Simulation summary

Calculations on an unsupported 8-cation-layer (011) slab cleaved from ferroelectric o-Hf0.5Zr0.5O2 (Pca21) (polar c axis, layer-by-layer Hf/Zr ordering, 2 adsorbed H2O per face per 37 Å² surface unit cell) with one-shot HSE06 on r2SCAN+rVV10 orbitals and geometries (remark: not checked against measurements; the bare film is only metastable; it may have no barrier to the lower form; sensitive to the arrangement of H; only metastable) yield a change in ionization potential relative to the bare film (from the bulk VBM, averaged over both surfaces) of -0.37 eV.
Calculations on a C atom (bonded to 2 H, C and S) of intact adsorbed EtSH on bare Pt(111) (coverage 0.94 per nm²) with RPBE ΔSCF on r2SCAN+rVV10 geometries (remark: not checked against measurements) yield a core-level C 1s binding-energy shift (relative to C bonded to 2 H, C and S in gaseous EtSH, after adding the adsorbate-free surface's work function) of -1.05 eV.
With HSE06, we obtain for Ir at the Al position (IrAl) in α-Al2O3 (#167) (charge -2, spin 1, about C3 symmetry, nucleus: Al with 6 O at 1.91 to 1.93 Å, 2.7 Å from the atom with the most spin) (remark: this charge is never the stable one; the isotropic part lacks core polarization) a smallest-magnitude principal value of the ²⁷Al hyperfine tensor of -1.86 MHz, a ²⁷Al principal hyperfine constant A_ii (middle in magnitude) of -3.92 MHz and a largest-magnitude principal component of A(²⁷Al) of -3.92 MHz.
Calculations on a random distribution of silicon vacancies in VSi2 (#180) (defect site fraction 3.2/100 overall, 5% on Si sites, FM initial guess, static ions, mean over x, y and z, σ = σ_↑ + σ_↓) with PBEsol + Kubo-Greenwood (remark: spin mixing could raise it; the host has few or slow carriers, so it may be off severalfold) yield a residual resistivity ρ_0 of 126 uOhm cm and a specific residual resistivity of the defects ρ_0/c of 40 μΩ cm per % of sites.
Calculations on the recoil ejection of Br from the surface of aluminum (110) (clean starting surface, added bromine coverage 2.2 nm⁻²) (kick along the outward normal to the Br atom, which has 1 Br-Al bond to the surface and is outermost, 0.90 nm² cell at 0 K, one trajectory after a recoil of 3.346 eV, the departing fragment being the kicked atoms with any ligands that hung on them, less any that have broken away) with r2SCAN molecular dynamics yield a Δz(t = 290.59 fs) of the outgoing fragment of 3.52 Å.
With HSE06 on r2SCAN geometries, we obtain for an O atom (bonded to 3 Ga at 1.84 to 2.06 Å) in a-Ga-Zn-O (cation ratio Ga:Zn = 5:1) (no defects, quench #3) (remark: such values missed their lab check; a learned potential made the glass) a ¹⁷O quadrupolar coupling constant C_Q of 5.14 MHz.
With r2SCAN ΔSCF on r2SCAN+rVV10 geometries, we obtain for an O atom (in C6H5CoO; bonded to C) of the adsorbed product of the step CoCp(CO)2 → Co(C5H5)(CO)* + CO* on clean Pd(111) (coverage 0.95 × 10¹⁴ cm⁻²) (remark: its lab check passed, but had no case like this; may be in another magnetic state; the product may have lower forms) an O 1s binding energy (referenced to the Fermi level, calibrated to one measured line) of 531.14 eV.
Calculations on the reaction N-Zr(C5H5)(NH2)2* + NH3 → N-Zr(NH2)3* + CpH (co-reactant's ligand exchange; following N-H* + ZrCp(NMe2)3 → N-Zr(C5H5)(NMe2)2* + HNMe2 and then N-Zr(C5H5)(NMe2)2* + NH3 → N-Zr(C5H5)(NH2)(NMe2)* + HNMe2 and then N-Zr(C5H5)(NH2)(NMe2)* + NH3 → N-Zr(C5H5)(NH2)2* + HNMe2; the grafted Zr is bonded to one NH of the surface) on β-Si3N4(0001) with 6.0 NH2 and 6.0 NH per nm² (1.50 nm² cell) with r2SCAN+rVV10 (remark: not checked against measurements) yield an energy change on reactant adsorption (adsorbed minus separated) of -0.76 eV, a final-state energy with the by-product desorbed, referenced to the isolated reactants of 1.21 eV, a net energy change from isolated reactants to isolated products at the most favorable site examined of 1.09 eV, a pre-desorption reaction energy E_rxn (vs. separated reactants) of 0.90 eV and an E_des of the gas-phase product of 0.31 eV.
Calculations on an O atom (bonded to 1 Ga and 2 Zn; 3.55 Å from the defect) at an O vacancy (charge +2; the missing O was bonded to 1 Ga and 3 Zn; nearest metals Ga at 2.0 Å, Zn at 2.1 Å, Zn at 2.7 Å, Zn at 2.8 Å and Ga at 3.4 Å) in a-In–Ga–Zn–O with cation ratio In:Ga:Zn = 1:3:6 with r²SCAN (remark: not checked against measurements; a learned potential made the glass; without the cell's charged background, about 0.2 eV higher per unit of positive charge; with the core hole its sign may differ) yield an initial-state O 1s core-level shift (CLS) from the mean O binding energy in the defect-free film of 0.28 eV and an O 1s BE shift (initial state only, same atom, defective minus pristine) of 0.08 eV.
With r2SCAN+rVV10, we obtain for the band of the symmetric N-H stretch of weakly hydrogen-bonded NH2 bonded to N (mixed with the N-H stretch of NH bonded to Mo and N; one mode per cell) at the reacting site after the step O-MoCl4* + N2H4 → O-MoCl3(NHNH2)* + HCl (earlier: MoCl5 binds at O-H and loses Cl as HCl) on α-cristobalite SiO2(101) with 4.9 single silanols per nm² (1.6 nm² cell) (remark: the product may have lower forms) a ⟨d⟩ of the stretching bonds of 1.014 Å, a k_∥ (Cartesian, interatomic, along the bond) of 41.3 eV/Å², a contribution of the assigned motion to the band of 77 % and a hydrogen-bonded H···O separation of 2.31 Å.
Calculations on an N atom (bonded to 5 Ti at 2.04 to 2.11 Å; 2.2 Å from the defect's centre; 4.2 Å into the electrode from the electrode's other outer plane) at a Ti vacancy (4.2 Å into the electrode from the electrode's outer plane) in a stack of metal-insulator-metal stack of monoclinic (010) HfO2 with (001) TiN electrodes and an additional oxygen dose of 3.7 × 10¹⁴ atoms/cm² with r²SCAN (remark: one small model of the interface) yield a nitrogen net charge from Bader partitioning of the ground-state density of -1.71 e.
With r²SCAN, we obtain for an O atom (bonded to 2 In and 2 Zn; 2.09 Å from the defect) at interstitial H (charge -1; as a hydroxyl; nearest metals Ga at 2.2 Å, Zn at 2.3 Å, In at 2.4 Å, In at 3.0 Å and In at 3.0 Å) in a-In–Ga–Zn–O with cation ratio In:Ga:Zn = 2:1:1 (remark: not checked against measurements; a learned potential made the glass; it may ionize in a larger cell; metals trap two of the electrons, and in HSE06 such forms are almost never as stable as charge +1; without the cell's charged background, about 0.2 eV higher per unit of positive charge; with the core hole its sign may differ) an initial-state O 1s core-level shift (CLS) from the mean O binding energy in the defect-free film of -0.62 eV and an O 1s BE shift (initial state only, same atom, defective minus pristine) of -0.17 eV.
Calculations on gaseous Cu(nacnac)(SMe2) (name: (dimethyl sulfide)(N,N'-dimethyl-2,4-pentanediiminato)copper) with binary-encounter-Bethe (BEB) theory on Hartree-Fock orbitals with an ωB97M-V threshold (remark: not checked against measurements) yield a total electron-impact ionization cross section at 50 eV of 29.8 Å², a total electron-impact ionization cross section at 70 eV of 32.3 Å², a total electron-impact ionization cross section at 100 eV of 32.2 Å², a total electron-impact ionization cross section at 200 eV of 26.7 Å², a total electron-impact ionization cross section at 500 eV of 16.4 Å² and a total electron-impact ionization cross section at 1000 eV of 10.2 Å².
With ωB97M-V//ωB97X-D3(BJ), we obtain for the gas-phase dissociation V(NHMe)4 → V(NHMe)3 + NHMe (remark: not checked against measurements) a bond dissociation energy (BDE) at 0 K of 3.04 eV.
With optB86b-vdW, we obtain for a parallel bilayer of CdI2-type ZnCl2 on PtS2 midway between AbC AbC and AbC BcA stacking (stacking notation starts at the bottom, capitals mark anions, common in-plane lattice imposed on the layers) (remark: not checked against measurements) a relative energy with respect to AbC AbC stacking of 13.81 meV per unit cell, an interlayer gap Δz between the interfacial atomic planes of 3.147 Å and a potential step ΔV (upper minus lower vacuum) of 151.1 mV.
With HSE06 (relaxed in HSE06), we obtain for interstitial H in amorphous In-Mg oxide (In:Mg = 5:1) (145-atom sample no. 4) (remark: a learned potential made the glass; the activation energy is too high, to judge by measurements on In-Ga-Zn oxides) a long-range migration barrier from the lowest-energy site, charge state +1 of 1.08 eV.